Simulation summary

Within DFT-r2SCAN, InGaZnO4 (R3m) with Ta on 6.25% of the Zn sites (7.7×10²⁰ cm⁻³) (crystal with Ga and Zn in separate layers, periodic array of neutral dopants, at the undoped r2SCAN lattice, site symmetry m, no spin-orbit coupling) (remark: not checked against measurements) is found to have a mean height above the valence-band top of the Ta d level resonant with the conduction band of 4.07 eV, an onset of the Ta d band within the conduction band, measured from the valence band top of 3.99 eV, an E_top − E_VBM for the Ta d level in the conduction band of 4.17 eV, a fractional occupation of the Ta d level in the conduction band of 0.0 % and a Ta character of the Ta d level in the conduction band of 56 %.